* Ba4AsBr5(100) surface in Immm, 4.9 Å thick: r2SCAN+rVV10 surface energy 0.42 J/m²
* ScNi6Si6 in P6/mmm, Pt substituting for Ni, 16.7% Pt: LDA (VWN) density of states within about 0.4 eV of the Fermi level 0.464 states/eV per atom
* ZrRhZnIn(110) surface in F-43m, 6.9 Å thick: r²SCAN work function 4.15 eV
* Hf2CSe in P63/mmc, (11-20) surface, 6.8 Å film: r²SCAN surface energy 2.23 J/m²
* FrRb2Ag3Sb2 in R-3m, neutral rubidium on the silver site (Rb_Ag), calculated in a cell of 32 atoms: HSE (remark: doubtful: the cell, or its vacuum, may be too small for this result) computed widest gap near the Fermi level 0.665 eV, computed gap between filled and empty levels 0.665 eV
* NbIr8 in I4/mmm: MACE-MPA-0 (machine-learned potential) formation energy -0.20 eV per atom
* CaY3In8 in R3m: MACE-MPA-0 (machine-learned potential) formation energy -0.34 eV per atom
* Sr4PdZn3 in Pmm2, substitutional gallium on the zinc site (Ga_Zn) (site 3 of 3), 1/12 substitution: SevenNet-l3i5 (machine-learned potential) substitution energy -0.44 eV
* YbSn3(111) surface in Pm-3m, 10.7 Å thick: HSE work function 3.82 eV
* Cs2KRhCl6(110) surface in Fm-3m, 11.2 Å thick: HISS+SOC electron affinity 3.43 eV
* PtTe(10-10) surface in P63/mmc, 7.3 Å thick: r²SCAN work function 4.71 eV
* HfTaSb2 in P21: GGA-PBEsol bulk modulus 140 GPa
* YAu2GaAl in P4/nmm, neutral gallium vacancy (V_Ga), calculated in a cell of 30 atoms: r²SCAN mean outward shift of the defect site's first shell of neighbours -0.178 Å, largest shift of a host atom 0.189 Å
* UNi4Zn in F-43m, neutral zinc vacancy (V_Zn), calculated in a cell of 24 atoms: r²SCAN mean outward shift of the defect site's first shell of neighbours -0.024 Å, largest shift of a host atom 0.163 Å
* AuGeTe4, (100)-oriented film, thickness t ≈ 10 Å (ordered-cell indices), Se substitution at the outermost Te sites: optB88-vdW work function 5.59 eV
* Nb2Fe3Si in P63/mmc: GGA-PBEsol (remark: doubtful) density of states within about 0.4 eV of the Fermi level 1.018 states/eV per atom, largest spin moment on one atom 1.473 μB
* SrRh6As4 in P-6m2, Bi substituting for As (9-fold site), 1 in 12: r2SCAN+SOC substitution energy 2.06 eV
* Y2CSe in P63/mmc: HISS computed widest gap near the Fermi level 0.832 eV, computed gap between filled and empty levels 0.832 eV
* Y2Ni3(110) surface in Cmce, 8.8 Å thick: PET-OMat-S (machine-learned potential) surface energy 1.35 J/m²
* Cs2KCrBr6 in Fm-3m: GGA-PBEsol largest spin moment on one atom 2.841 μB
* Zr4SnSe10, neutral selenium vacancy (V_Se) (site 4 of 5) in a sheet, pure-element reservoirs, 30-atom supercell: optPBE-vdW (remark: doubtful: it includes the strain energy of another functional's geometry) formation energy 0.75 eV
* Hf2ZnC in P63/mmc: r²SCAN volume 16.3 Å³ per atom
* SiO2 in I-42d, substitutional gold on the silicon site (Au_Si), 1/16 substitution: revTPSS net spin moment of the cell 1 μB, largest spin moment on one atom 0.243 μB
* Na2CdSnCl6 in R3, neutral Na vacancy (site 2 of 2), 40-atom cell, from the pure elements: PET-MAD-S 1.6 (machine-learned potential) formation energy 3.67 eV
* Sn2GeS2Se4, ultrathin sheet: r2SCAN+D3(BJ) mean electron effective mass 0.38 electron masses
* PtN2, (001)-oriented film, approximately 12 Å thick, with As on the outermost N sites: GGA-PBEsol mean distance to the nearest neighbour 1.746 Å, height between the outermost atoms 11.90 Å, distance from a replaced site to the nearest atom of the rest of the film 1.883 Å
* Y3AgZn2(101) surface in P4/mmm, 13.4 Å thick: HSE density of states within about 0.2 eV of the Fermi level 0.674 states/eV per atom
* Rb2TeO2F4 in I4/m, neutral Rb vacancy, 36-atom cell: MS0 net spin moment of the cell 1.001 μB, largest spin moment on one atom 0.140 μB
* WRhPtNi in I-4m2: MACE-MPA-0 (machine-learned potential) shear modulus (Hill average) 125.0 GPa, Young's modulus (Hill average) 328.0 GPa, elastic constant C11 404.7 GPa, elastic constant C12 257.2 GPa, elastic constant C13 216.3 GPa, elastic constant C33 435.7 GPa
* Ba2MgAu4Zn3 in P-4m2, neutral zinc vacancy (V_Zn) (4-fold site), pure-element reservoirs, 30-atom supercell: r2SCAN+D3(BJ) formation energy 0.90 eV
* PdNi4, (110)-oriented film, roughly 9 Å in thickness, a {100} face of the cubic parent, outermost palladium substituted with iron: DFT-LDA density of states within about 0.2 eV of the Fermi level 1.526 states/eV per atom, spin polarisation near the Fermi level -78.50 %, largest spin moment on one atom 3.126 μB
* TaWS2Se2 in P3m1, neutral S-on-Se antisite (next to 3 W), 24-atom cell, from the pure elements: PET-OMAD-S (machine-learned potential) (remark: doubtful: it includes the strain energy of another functional's geometry) formation energy -0.38 eV